Simulation summary

PbZnSeTe [P3m1] was studied in PBE, where its density equals 5.750 g/cm3, its mean nearest-neighbor separation equals 2.671 Å, its lattice parameter a equals 4.398 Å, its lattice constant c equals 8.262 Å and its average nearest-neighbor distance at the 4-coordinate Pb site equals 3.044 Å.

Zr3NbN4 [P-6m2, hexagonal] was studied in r2SCAN, where its density equals 7.511 g/cm3, its mean nearest-neighbor separation equals 2.254 Å, its lattice parameter a equals 3.127 Å, its lattice constant c equals 11.03 Å and its average nearest-neighbor distance at the 6-coordinate Nb site equals 2.233 Å.

PdIrGe [P4/nmm, tetragonal] was studied in PBE, where its density equals 12.79 g/cm3, its mean nearest-neighbor separation equals 2.444 Å, its lattice parameter a equals 3.902 Å, its lattice constant c equals 6.334 Å and its average nearest-neighbor distance at the 12-coordinate Ir site equals 2.772 Å.

Within PBEsol, CaTiCd4Sb4 [P2/m, monoclinic] is found to have a density of 6.567 g/cm3, a mean nearest-neighbor separation of 2.893 Å, a lattice parameter a of 7.196 Å, a length of lattice vector b of 4.728 Å, a lattice constant c of 7.615 Å and a conventional unit cell angle β of 90.52 °.

Within PBEsol, SnSi7 [Pmm2, orthorhombic] is found to have a density of 3.037 g/cm3, a mean nearest-neighbor separation of 2.378 Å, a lattice parameter a of 3.932 Å, a length of lattice vector b of 7.880 Å, a lattice constant c of 5.565 Å and an average nearest-neighbor distance at the 4-coordinate Sn site of 2.550 Å.

cubic BaNbO3 was studied in PBEsol, where its density equals 6.833 g/cm3, its mean nearest-neighbor separation equals 2.206 Å, its lattice parameter a equals 4.074 Å and its average nearest-neighbor distance at the 12-coordinate Ba site equals 2.881 Å. When it is measured, a = 4.085 Å (perovskite, first of two samples, powder diffraction).

LaLuAl2O6 [P-3m1, trigonal] was studied in PBE, where its density equals 6.141 g/cm3, its mean nearest-neighbor separation equals 1.952 Å and its lattice parameter a equals 3.559 Å.

B2 cesium iodide was studied in PBE, where its density equals 4.238 g/cm3, its mean nearest-neighbor separation equals 4.044 Å, its lattice parameter a equals 4.669 Å and its average nearest-neighbor distance at the 8-coordinate I site equals 4.044 Å. When it is measured, the density is 4.53 g/cm³ (undoped) and a = 4.56 Å (CsCl type).

Within PBEsol, C15 CaAl2 [Fd-3m] (+3% biaxial strain in the (001) plane) is found to have a density of 2.387 g/cm3, a mean nearest-neighbor separation of 2.978 Å, a shortest Ca nearest-neighbour distance of 3.273 Å, a longest Ca bond length in the first coordination shell of 3.491 Å and an out-of-plane strain normal to (001) of -1.330 %. Experimentally, unstrained CaAl2 (Fd-3m) has a density of 2.405 g/cm³ (X-ray density).

NbMo2ReS8 [P-6m2, hexagonal] was studied in PBE+D3(BJ), where its density equals 5.732 g/cm3, its mean nearest-neighbor separation equals 2.413 Å, its lattice parameter a equals 3.203 Å, its lattice constant c equals 23.73 Å and its average nearest-neighbor distance at the 6-coordinate Nb site equals 2.444 Å.

Within PBE+D3(BJ), PtLiSb3 [I4mm, tetragonal] is found to have a density of 9.195 g/cm3, a mean nearest-neighbor separation of 2.793 Å, a lattice parameter a of 3.530 Å, a lattice constant c of 16.45 Å and an average nearest-neighbor distance at the 9-coordinate Li site of 2.830 Å.

hcp vanadium was studied in PBEsol, where its density equals 6.303 g/cm3, its mean nearest-neighbor separation equals 2.587 Å, its lattice parameter a equals 2.587 Å, its lattice constant c equals 4.632 Å and its average nearest-neighbor distance at the 12-coordinate V site equals 2.671 Å. In experiments on V (bcc, Im-3m), the density is 6.1 g/cm³.